{"formula": "Sc2CBi", "sg": "R-3m", "xc": "r2SCAN", "states at the Fermi level [per eV per atom]": 0.28}
{"formula": "HfAu2", "sg": "I4/mmm", "xc": "r2SCAN", "mean Bader charge (Hf) [e]": 1.85, "mean Bader charge (Au) [e]": -0.92}
{"formula": "Li2Yb5O4(BO3)3", "sg": "P21/m", "xc": "r2SCAN", "nearest neighbours (B–O) [Å]": 1.36, "nearest neighbours (Li–O) [Å]": 1.89, "nearest neighbours (Yb–O) [Å]": 2.15}
{"formula": "AgAl", "sg": "P21/m", "xc": "r2SCAN", "mean Bader charge (Ag) [e]": -1.04, "mean Bader charge (Al) [e]": 1.04}